crystal; space group; method; result
tetragonal PuVO4; I41/amd; HSE06; electronic band gap at the HSE06 level 1.96 eV
cubic TiFe2Ir; F-43m; r2SCAN; magnetic moment 1.25 μB per atom
tetragonal Ba2Mn2Sn3Sb2; P4mm; r2SCAN; "largest site-resolved magnetic moment 4.20 μB; magnetisation μ_0M 0.00 T; absolute spin polarisation at the Fermi level 0.0 %; min(E_non-FM) − E_FM -259.1 meV per magnetic atom"
LiMnGa4; P42/mmc; r2SCAN; volume 15.9 Å3/atom
hexagonal UTa4N5; P63/mmc; r2SCAN; volume 11.3 Å3/atom
rhombohedral Sc3CrO6; R-3; r2SCAN+U; "theoretical density 4.14 g/cm3; signed distance to the hull of all other phases (positive above) -7 meV/atom"
tetragonal YPaO4; P4/mmm; r2SCAN; optical dielectric constant calculated with r2SCAN 4.99
CeRh2Si; Cmcm; PBE; "largest site-resolved magnetic moment 0.47 μB; magnetisation μ_0M 0.08 T; absolute spin polarisation at the Fermi level 63 %; min(E_non-FM) − E_FM 2 meV per magnetic atom"
Li7Si2O6(AsO4); Cm; r2SCAN; "theoretical density 2.83 g/cm3; signed distance to the hull of all other phases (positive above) 21 meV/atom; E_coh 5.04 eV per atom"
trigonal LaGaTeO6; P312; r2SCANh; magnetic moment 0.00 μB per atom
tetragonal PbBiO2F; P4/nmm; optB86b-vdW; calculated E_g^dir 1.02 eV
inverse Heusler Fe2RuSi; -; r2SCAN; ΔH_f -0.32 eV per atom